HOCO → CO + OH (gas phase), parent molecule: hydroxyformyl radical by B2GP-PLYP-D3(BJ)//ωB97X-D3(BJ) (remark: not checked against measurements) → D_0 1.07 eV
adatom of Au on free-standing monolayer WS2 (2H) under 2% biaxial compression by HSE06 (remark: such sites, shapes and spins missed their lab check) → total spin moment, charge state +1 0.0 μB, d_min(Au–S) in charge state +1 2.26 Å, height of the Au atom above the outermost atomic plane (q = +1) 2.21 Å, Bader net charge on gold in charge state +1 0.36 e, total spin moment, charge state 0 1 μB, d_min(Au–S) in charge state 0 2.41 Å
amorphous Ga-Zn oxide (Ga:Zn = 2:1), Zn atom (bonded to 3 O; 3.70 Å from the defect) at an O vacancy (charge +2; the missing O was bonded to 1 Ga and 2 Zn; nearest metals Ga at 1.9 Å, Zn at 2.9 Å, Ga at 2.9 Å, Zn at 3.0 Å and Zn at 3.1 Å) by r²SCAN (remark: such values missed their lab check; a learned potential made the glass) → nuclear quadrupole coupling constant C_Q of ⁶⁷Zn 58.2 MHz, asymmetry parameter η of the electric field gradient tensor 0.18
beta-gallium(III) oxide, substitutional Be impurity at the Ga site paired with the H interstitial, charge +1, at a 4-fold site of Ga, C1 symmetry, local vibrational mode: the 2nd highest of 3, a bend or wag of H across its bond to O by r²SCAN → mode kinetic energy fraction on the defect H 0.87, mode kinetic energy fraction on the defect Be 0.08, fraction of the mode's kinetic energy on one O atom 0.97 Å from the defect H atom 0.03
GaAs (gallium(III) arsenide), Ga vacancy paired with the H interstitial, charge 0, spin 1, about Cs symmetry, nucleus: As with 4 Ga at 2.45 to 2.47 Å, 4.04 Å from the atom with the most spin, mean of 2 alike by DD-PBE0 on HSE06 geometries (remark: the ground state is unsure) → ⁷⁵As NQCC 9.38 MHz, integrated spin magnetization in the atom's Voronoi volume 0.042 electrons
oxygen vacancy (V_O) in amorphous indium gallium zinc oxide with In:Ga:Zn = 1:4:1, simulation cell of 174 atoms, sample ID 7 by HSE06 (relaxed in HSE06) + transition-state theory with r2SCAN prefactors (remark: a learned potential made the glass; not checked against measurements) → Ea of defect diffusion in charge state +2, 100–400 °C 1.59 eV, common logarithm of the pre-exponential diffusion constant D₀ in cm² s⁻¹, charge state +2, 100 to 400 °C -2.7
OH-terminated a-SiO2 (rearranged) after substitution of F for 1.4 OH per nm², reaction OH(surface) + 1/2 F2(g) → F(surface) + 1/2 O2(g) + 1/2 H2(g), 1.45 nm² slab cell by RPBE//r2SCAN+rVV10 (remark: not checked against measurements; one patch of a glass that a learned potential made) → mean energy change of the reaction on going from zero to this coverage -0.74 eV
cubic Mo (molybdenum) (space group Im-3m, No. 229), Pt replacing Mo at the coherent twin interface with (112) twin plane by r²SCAN (remark: not checked against measurements) → segregation energy at the site closest to the fault plane (negative = bound) -0.598 eV, segregation energy at the lowest-energy site near the fault (negative = bound) -0.630 eV
bare NiSi(010), in the setting Pnma, whose b is the shortest axis, reaction HfCl4 → HfCl3* + Cl* at a full inhibitor layer of butanethiol (bound by BuSH → C4H9S* + H*; 4.4 per nm²), less one molecule per cell,, 1.13 nm² cell, gas at 10 Pa by transition-state theory on optB88-vdW//r2SCAN+rVV10 (remark: not checked against measurements; a higher saddle may lie on the way; other bonds change too; the reference layer relaxed to a lower form; the slab has a lower form; with estimated vibrations) → decadic logarithm of the rate coefficient in s⁻¹ for reaction out of the adsorbed state at 250 °C 3.4
silicon (001) (clean, 2x1 reconstruction), band of the scissor of SbH2 bonded to Si (one mode per cell) at the reacting site after the step SbH3(g) → SbH2* + H* (at the two atoms of one dimer (bare Si and bare Si)), 2.4 nm² per periodic cell by rev-vdW-DF2 (remark: the product may have lower forms) → harmonic vibrational frequency 780 cm-1
gas-phase dissociation SnMe(NMe2)2⁻ → Sn(NMe2)2⁻ + CH3 by ωB97M-V//ωB97X-D3(BJ) (remark: not checked against measurements) → ΔE_diss(0 K) 2.50 eV
reaction Si2H6* → 2 SiH3* on Si-terminated CoSi2(111) precovered with 1.8 PF3 per nm², slab cell with a surface area of 1.12 nm² by harmonic transition-state theory on RPBE//rev-vdW-DF2 (remark: the reactant is unbound in this method, so this means little) → log₁₀ of the forward rate constant kf (s⁻¹) at 200 °C -1.4, log₁₀ of the forward rate constant kf (s⁻¹) at 300 °C 0.7, log₁₀ of the forward rate constant kf (s⁻¹) at 400 °C 2.2
cubic Rh (rhodium metal) (space group Fm-3m, No. 225), suspended 0.81 nm diameter [110]-oriented nanowire, 10 atoms per unit cell by PBEsol on rescaled r2SCAN geometries (remark: not checked against measurements) → per-atom excess energy E_exc vs. bulk (0 K) 1.227 eV per atom, energy relative to bulk, normalised to the nominal surface area (T = 0 K) 2.92 J/m2
Bi on Mo's site in free-standing monolayer 2H-MoS2 by r2SCAN+rVV10 (remark: not checked against measurements) → formation energy when neutral (from solid Bi and bcc Mo) 6.42 eV
amorphous oxide with a metal composition of In:Ga:Zn = 4:1:1, In atom (bonded to 5 O at 2.07 to 2.25 Å), quenched structure 1, no defects by HSE06 on r2SCAN geometries (remark: such values missed their lab check, which had only other elements; a learned potential made the glass) → C_Q (e²qQ/h) of ¹¹⁵In -228 MHz
trigonal yttrium oxyfluoride, substitutional Si impurity at the O site by HSE06 (remark: the host's gap may be too narrow) → (−1/−2) defect level above the top of the valence band 4.91 eV, (−1/−2) defect level below the bottom of the conduction band 1.72 eV